Calculations on a C atom (bonded to 3 H and N; one of 2 alike) of intact adsorbed SiMe3(NMe2) on pristine TiN(100) (coverage 0.86 per nm²) with PBEsol ΔSCF on r2SCAN+rVV10 geometries (remark: its lab check passed, but had no case like this; the hole is probably overscreened in this small cell) yield a C 1s core-level binding energy (CLBE, Fermi-level reference, aligned to one measured peak) of 286.87 eV.
With HSE06 ΔSCF on r2SCAN+rVV10 geometries, we obtain for a C atom (in C12H33HfN4; bonded to 3 H and N; 2.3 Å above the adsorbate-free surface's top heavy atom; one of 2 alike) of reacted Hf(NEtMe)4 (turned into C12H33HfN4 (with H from the slab, on O)) on α-quartz SiO2(0001) with 9.7 geminal silanols per nm² (coverage 0.70 per nm²) (remark: its lab check passed, but had no case like this; other products may be lower) a C 1s core-electron binding energy (CEBE) from the adsorbate-free substrate's vacuum level on a scale anchored to one measured line of 290.85 eV.
Calculations on a C atom (bonded to 3 H and Si; one of 3 alike) of intact adsorbed SiHMe3 on Ir(111)-(2×2) with 0.25 ML of O in fcc sites (coverage 0.98 per nm²) with RPBE ΔSCF on r2SCAN+rVV10 geometries (remark: its lab check passed, but had no case like this; at best metastable, as a reacted form is lower) yield a C 1s core-level binding energy (CLBE, Fermi-level reference, aligned to one measured peak) of 283.91 eV.
With PBEsol ΔSCF on r2SCAN+rVV10 geometries, we obtain for a C atom (in CH3S; bonded to 3 H and S) of reacted MeSH (split into CH3S (on Ru) and H (on Ru)) on bare Ru(0001) (coverage 0.99 per nm²) (remark: its lab check passed, but had no case like this; other products may be lower) a C 1s core-level binding energy (CLBE, Fermi-level reference, aligned to one measured peak) of 284.85 eV.
With r2SCAN ΔSCF on r2SCAN+rVV10 geometries, we obtain for a C atom (in C10H24MoN3; bonded to 3 H and N; one of 2 alike) of the adsorbed product of the step O-H* + Mo(NtBu)2(NMe2)2 → O-Mo(NtBu)2(NMe2)* + HNMe2 on hydroxylated monoclinic HfO₂(1̄11) surface (2.3 terminal OH/nm², 2.3 bridging OH/nm²) (coverage 0.76 per nm²) (remark: its lab check passed, but had no case like this; the product may have lower forms) a C 1s core-electron binding energy (CEBE) from the adsorbate-free substrate's vacuum level on a scale anchored to one measured line of 289.99 eV.
With PBEsol ΔSCF on r2SCAN+rVV10 geometries, we obtain for a C atom (bonded to 2 H and 2 C; one of 2 alike) of intact adsorbed BuSH on clean C54 TiSi₂(001) surface (coverage 0.64 per nm²) (remark: its lab check passed, but had no case like this; the thin slab distorts; the surface is metastable, as it has a lower form; the hole is probably overscreened in this small cell) a C 1s core-level binding energy (CLBE, Fermi-level reference, aligned to one measured peak) of 285.71 eV.
Calculations on a C atom (bonded to 3 H and C) of intact adsorbed EtCOOH on bare Si(100) p(2×2) surface with tilted dimers (coverage 0.85 per nm²) with r2SCAN ΔSCF on r2SCAN+rVV10 geometries yield a C 1s core-electron binding energy (CEBE) from the adsorbate-free substrate's vacuum level on a scale anchored to one measured line of 289.62 eV.
Calculations on a C atom (in CH3; bonded to 3 H, and to 2 Ru of the surface) of reacted GaMe3 (split into CH3Ga (on Ru), CH3 (on Ru) and CH3 (on Al and Ru)) on bare RuAl(110) (coverage 1.00 per nm²) with RPBE ΔSCF on r2SCAN+rVV10 geometries (remark: its lab check passed, but had no case like this; other products may be lower) yield a C 1s core-level binding energy (CLBE, Fermi-level reference, aligned to one measured peak) of 283.96 eV.
With PBEsol ΔSCF on r2SCAN+rVV10 geometries, we obtain for a C atom (bonded to H and 2 C, and to 2 W of the surface; one of 2 alike) of intact adsorbed aniline on uncovered (110) face of tungsten (coverage 0.88 per nm²) (remark: its lab check passed, but had no case like this) a C 1s core-level binding energy (CLBE, Fermi-level reference, aligned to one measured peak) of 284.69 eV.
With PBEsol ΔSCF on r2SCAN+rVV10 geometries, we obtain for a C atom (bonded to 3 H and C; one of 2 alike) of intact adsorbed AlMe2(OiPr) on bare Rh(111) (coverage 1.01 per nm²) (remark: its lab check passed, but had no case like this; partly dissociated, with a bond stretched by over 18%; at best metastable, as a reacted form is lower) a C 1s core-level binding energy (CLBE, Fermi-level reference, aligned to one measured peak) of 284.21 eV.
Calculations on a C atom (in C9H21O3Ti; bonded to 3 H and C; one of 6 alike) of the adsorbed product of the step O-H* + Ti(OiPr)4 → O-Ti(OiPr)3* + iPrOH on hydroxylated α-Al₂O₃(0001) slab carrying 15.3 bridging OH groups per square nanometer of surface (coverage 0.73 per nm²) with PBEsol ΔSCF on r2SCAN+rVV10 geometries (remark: its lab check passed, but had no case like this; the product may have lower forms) yield a C 1s core-electron binding energy (CEBE) from the adsorbate-free substrate's vacuum level on a scale anchored to one measured line of 289.01 eV.
Calculations on a C atom (in C10H24N3W; bonded to 3 H and N; one of 2 alike) of the adsorbed product of the step N-H* + W(NtBu)2(NMe2)2 → N-W(NtBu)2(NMe2)* + HNMe2 on β-Si3N4(0001) with 6.0 NH2 and 6.0 NH per nm² (coverage 0.67 per nm²) with HSE06 ΔSCF on r2SCAN+rVV10 geometries (remark: its lab check passed, but had no case like this; the product may have lower forms) yield a C 1s core-electron binding energy (CEBE) from the adsorbate-free substrate's vacuum level on a scale anchored to one measured line of 289.89 eV.